[HISS] Si DB (3 N back-bonds) with As on the Si site, Si3N4 on polar GaN, near-interface, 5.1 Å into amorphous Si3N4 from interface 2 (N face, (000-1), of GaN) (remark: one site in one model; the same calculation in HSE06 missed its lab check): Fermi level position above the GaN VBM where the stable charge state changes between 0 and -1 = 3.27 eV, Fermi level position above the GaN VBM where the stable charge state changes between -1 and -2 = 3.85 eV
[DFT (r2SCAN)] Ca_Ga substitutional defect near the Al2O3/GaN(0001) interface, Al2O3/GaN interface 1, gallium-polar (0001) orientation of the GaN, 3.3 Å into the GaN (remark: one site in one model; involves a charge at which the stack's own anions bond to each other; the same calculation in HSE06 missed its lab check): Fermi level position above the GaN VBM where the stable charge state changes between +1 and -1 = 0.17 eV